DFT results

- TaSiC2 (R3m): PET-OMat-S (machine-learned potential) (remark: without LO-TO splitting) ω_max(Γ) 722 cm-1
- PdSeS (Pca21): DFT (PBEsol) (remark: without LO-TO splitting) ω_max(Γ) 371 cm-1
- CoNiCu2 (Pmmm): DFT (PBEsol) (remark: without LO-TO splitting) ω_max(Γ) 287 cm-1
- cadmium metastannate (C2/m): DFT (PBE) (remark: without LO-TO splitting) ω_max(Γ) 603 cm-1
- Sb6SSe2Te6 (Cm): SevenNet-l3i5+D3(BJ) (machine-learned potential) (remark: without LO-TO splitting) ω_max(Γ) 201 cm-1
- Nb5CN4 (I4/m): DFT (PBE) (remark: without LO-TO splitting) ω_max(Γ) 651 cm-1
- MoGeSi (C2/m): MACE-MPA-0 (machine-learned potential) (remark: without LO-TO splitting) ω_max(Γ) 369 cm-1
- ZrWTi2C4 (R-3m): PET-OMat-S (machine-learned potential) (remark: without LO-TO splitting) ω_max(Γ) 714 cm-1
- ZnSiO3 (C2/m): DFT (PBEsol) (remark: without LO-TO splitting) ω_max(Γ) 908 cm-1
- HfMoN2 (P-6m2): DFT (PBE) (remark: without LO-TO splitting) ω_max(Γ) 521 cm-1
- MnCoPdNi (Pmm2): DFT (PBEsol) (remark: without LO-TO splitting) ω_max(Γ) 258 cm-1
- Mg4ZnO5 (I4/mmm): rigid-ion Morse (force field) (remark: without LO-TO splitting) ω_max(Γ) 683 cm-1
- AuCuSn2 (P-3m1): PET-OMat-S (machine-learned potential) (remark: without LO-TO splitting) ω_max(Γ) 201 cm-1
- AlSnN2Br (I-4m2): PET-OMAD-S (machine-learned potential) (remark: without LO-TO splitting) ω_max(Γ) 827 cm-1
- KAg2SbTe4 (I-42m): DFT (PBEsol) (remark: without LO-TO splitting) ω_max(Γ) 186 cm-1
- Cd2Zn3S4Se (R3m): PET-MAD-S 1.6 (machine-learned potential) (remark: without LO-TO splitting) ω_max(Γ) 338 cm-1
- GaVC2 (P3m1): SevenNet-l3i5 (machine-learned potential) (remark: without LO-TO splitting) ω_max(Γ) 780 cm-1
- FeCoNi (P2/m): SevenNet-l3i5 (machine-learned potential) (remark: without LO-TO splitting) ω_max(Γ) 250 cm-1
- Sc3In2N5 (C2/m): PET-OMat-S (machine-learned potential) (remark: without LO-TO splitting) ω_max(Γ) 558 cm-1
- CsNa3O2 (C2/m): MACE-MPA-0 (machine-learned potential) (remark: without LO-TO splitting) ω_max(Γ) 345 cm-1
- WMnAs (P4/nmm): DFT (PBE) (remark: without LO-TO splitting) ω_max(Γ) 311 cm-1
- TiSnS4 (Imma): PET-OMAD-S (machine-learned potential) (remark: without LO-TO splitting) ω_max(Γ) 348 cm-1
- Ge2SSe (P2_1/m): rVV10 (remark: without LO-TO splitting) ω_max(Γ) 289 cm-1
- BiSbSTe2 (C2/m): PET-OMat-S+D3(BJ) (machine-learned potential) (remark: without LO-TO splitting) ω_max(Γ) 205 cm-1
- Mg2SnBr6 (C2/m): PET-OMat-S+D3(BJ) (machine-learned potential) (remark: without LO-TO splitting) ω_max(Γ) 286 cm-1
- CoPtSi2 (Pmc2_1): MACE-MPA-0 (machine-learned potential) (remark: without LO-TO splitting) ω_max(Γ) 392 cm-1
- Ni2Ge3 (P-3m1): SevenNet-l3i5 (machine-learned potential) (remark: without LO-TO splitting) ω_max(Γ) 213 cm-1
- HfTiSi2C4 (P3m1): DFT (PBE) (remark: without LO-TO splitting) ω_max(Γ) 801 cm-1
- W3Mo4 (C2/m): EAM (force field) (remark: without LO-TO splitting) ω_max(Γ) 270 cm-1
- Fe2Co5 (C2/m): EAM (force field) (remark: without LO-TO splitting) ω_max(Γ) 292 cm-1
- NbWMoSi6 (Fmm2): PET-OMAD-S (machine-learned potential) (remark: without LO-TO splitting) ω_max(Γ) 395 cm-1
- β-tin(IV) nitride: PET-OMAD-S (machine-learned potential) (remark: without LO-TO splitting) ω_max(Γ) 755 cm-1